{"formula": "fluorite-type CuAl2", "case": "-1% (001) biaxial strain", "xc": "r²SCAN", "lowest optical phonon frequency at Γ (imaginary shown as negative) [cm⁻¹]": 273.5}
{"formula": "Au-Zn-Al compound AuZnAl", "sg": "F-43m, cubic", "xc": "PBE", "lowest optical phonon frequency at Γ (imaginary shown as negative) [cm⁻¹]": 149.4}
{"formula": "silver bismuth fluoride AgBiF4", "sg": "Cmmm, orthorhombic", "xc": "RPBE", "lowest optical phonon frequency at Γ (imaginary shown as negative) [cm⁻¹]": -29.52}
{"formula": "ordered HfS1.75Se0.25", "sg": "R3m, rhombohedral", "xc": "MACE-MPA-0 (machine-learned potential)", "lowest optical phonon frequency at Γ (imaginary shown as negative) [cm⁻¹]": 45.14}